Formula & Symmetry & Case & Method & Remark & Result \\
\hline
orthorhombic Sc$_{4}$As$_{3}$Se & Cmmm & - & HSE06 & - & electronic density of states near the Fermi level (within about 0.2 eV) 0.218 states/eV per atom; Hill shear modulus 64.35 GPa; Young's modulus (Voigt–Reuss–Hill average) 156.8 GPa; Poisson's ratio ν$_{H}$ in the Hill approximation 0.218; polycrystalline longitudinal sound velocity 6.014 km s⁻¹; polycrystalline shear wave velocity 3.611 km s⁻¹ \\
tetragonal MoTiCN & I$\bar{4}$m2 & - & PBEsol & - & electronic density of states near the Fermi level (within about 0.2 eV) 0.558 states/eV per atom; Hill shear modulus 149.6 GPa; Young's modulus (Voigt–Reuss–Hill average) 389.4 GPa; elastic tensor component C$_{11}$ 678.4 GPa; elastic tensor component C$_{12}$ 153.2 GPa; elastic tensor component C$_{13}$ 146.8 GPa \\
hexagonal Zn$_{4}$AuZr & P6/mmm & - & WC & - & electronic density of states near the Fermi level (within about 0.2 eV) 0.406 states/eV per atom \\
trigonal Pt$_{3}$Ge$_{2}$ & P$\bar{3}$m1 & - & HSE06 & doubtful: the cells may differ in a second way, such as a distortion that only some of them made, so their differences needn't come from the stated change & electronic density of states near the Fermi level (within about 0.2 eV) 0.322 states/eV per atom \\
hexagonal InPdBa & P$\bar{6}$m2 & - & HSE06 & - & electronic density of states near the Fermi level (within about 0.2 eV) 0.721 states/eV per atom; mean Fermi velocity ⟨v$_{F}$⟩ 5.067 10⁵ m/s; elastic tensor component C$_{11}$ 58.70 GPa; elastic tensor component C$_{12}$ 64.93 GPa; elastic tensor component C$_{13}$ 25.66 GPa; elastic tensor component C$_{33}$ 40.94 GPa \\
trigonal SnInPdMg & P3m1 & - & optB86b-vdW & - & electronic density of states near the Fermi level (within about 0.2 eV) 0.361 states/eV per atom; mean Fermi velocity ⟨v$_{F}$⟩ 8.366 10⁵ m/s \\
monoclinic ordered In$_{0.5}$Al$_{0.5}$P$_{0.5}$Sb$_{0.5}$ & P2$_{1}$/m & - & LDA & - & electronic density of states near the Fermi level (within about 0.2 eV) 0.297 states/eV per atom \\
orthorhombic CoTeI & Pmmn & under 3 GPa & optB88-vdW & - & electronic density of states near the Fermi level (within about 0.2 eV) 0.506 states/eV per atom \\
orthorhombic Al$_{5}$W$_{3}$ & Pmmm & - & TPSS & - & electronic density of states near the Fermi level (within about 0.2 eV) 0.487 states/eV per atom \\
tetragonal NiNb & P4/nmm & - & r2SCAN & - & electronic density of states near the Fermi level (within about 0.2 eV) 0.677 states/eV per atom; mean Fermi velocity ⟨v$_{F}$⟩ 3.685 10⁵ m/s \\
tetragonal AlIr$_{2}$Ca$_{2}$Si & P4mm & - & r2SCAN & - & electronic density of states near the Fermi level (within about 0.2 eV) 0.433 states/eV per atom; ħω_p (directional average) 3.206 eV; unscreened plasma energy in the basal plane 3.302 eV; unscreened plasma frequency along c 3.006 eV; direction-averaged resistivity scaling figure of merit (ρ$_{0λ}$) 21.17 10⁻¹⁶ Ω m²; ρλ figure of merit for basal-plane transport 19.86 10⁻¹⁶ Ω m² \\
rhombohedral ordered Sn$_{0.4}$Si$_{0.4}$Ge$_{0.2}$ & R3m & ε = -2.4% along [0001], all other strain components zero & r2SCAN & - & electronic density of states near the Fermi level (within about 0.2 eV) 0.030 states/eV per atom; strain energy 6.794 meV atom⁻¹; σ (uniaxial, tension positive) -3.503 GPa \\
tetragonal ZnRh$_{2}$CaSi & I4mm & under 5 GPa & r2SCAN & - & electronic density of states near the Fermi level (within about 0.2 eV) 0.204 states/eV per atom \\
Ta2W2Mo & C2/m & - & HSE06 & - & electronic density of states near the Fermi level (within about 0.2 eV) 0.440 states/eV per atom \\
yuanjiangite (SnAu) & - & ε$_{biax}$ = +1.2% in the (0001) plane & PBEsol & - & electronic density of states near the Fermi level (within about 0.2 eV) 0.333 states/eV per atom; mean Fermi velocity ⟨v$_{F}$⟩ 11.44 10⁵ m/s; strain energy 3.187 meV atom⁻¹; average in-plane stress (tensile positive) 1.845 GPa \\
tetragonal CuNb$_{2}$Ge & P4/mmm & - & r2SCAN+SOC & - & electronic density of states near the Fermi level (within about 0.2 eV) 0.390 states/eV per atom \\